| compound | space group | system | functional | remark | result |
|---|---|---|---|---|---|
| Cu4MnSi2S7 | C2 | - | HSE06 | - | magnetic moment 0.36 μ_B/atom |
| Ta$_2$Re$_4$W | C2/m | - | HSE06 | - | density of electronic states g(E) within roughly 0.2 eV on either side of the Fermi level 0.517 states/eV per atom |
| Zn$_3$SeTe$_2$ | C222 | biaxially strained by +0.75% in the (001) plane | HLE17 | - | harmonic average of the effective mass of holes over crystal directions 0.373 mₑ |
| Cr3Sn | Pm-3n | - | PBEsol | - | bulk modulus B 217 GPa |
| LaHfP2 | R-3m | - | AM05 | - | density of electronic states g(E) within roughly 0.2 eV on either side of the Fermi level 0.365 states/eV per atom; avg. Fermi velocity v$_F$ 6.527 10⁵ m/s; isotropic shear modulus μ (Hill approximation) 65.93 GPa; VRH Young's modulus 165.1 GPa; elastic tensor component C$_{11}$ 188.4 GPa; elastic tensor component C$_{12}$ 52.03 GPa |
| LiNCO | Cmcm | - | DD-PBE0 | - | theoretical E$_g$ 8.69 eV |
| Mg$_2$SeS | P-4m2 | -2% uniaxial deformation along [100] | LDA | doubtful | harmonic average of the effective mass of holes over crystal directions 0.581 mₑ |
| Pb2CdSnTe4 | Cccm | - | r²SCAN | - | mass per unit volume 7.393 g/cm^3; mean nearest-neighbour distance 3.141 Å; unit-cell parameter a 9.017 Å; b-axis length 12.76 Å; c 9.023 Å |
| Mo$_3$Ru$_3$AgAl | Pmm2 | - | SOGGA | - | density of electronic states g(E) within roughly 0.2 eV on either side of the Fermi level 0.952 states/eV per atom |
| PbMn$_2$F$_6$ | P-31m | opposite spins on successive (11-20) layers | r²SCAN | - | magnetic moment 0.00 μ_B/atom |
| Hg$_4$SnSe$_2$Te$_3$ | R3m | - | PBEsol | - | ΔH$_f$ -0.13 eV per atom |
| CsAlAsH | P3m1 | +2.4% biaxial strain in the (0001) plane, other dimensions held | r²SCAN | - | m$_e$* 0.19 mₑ |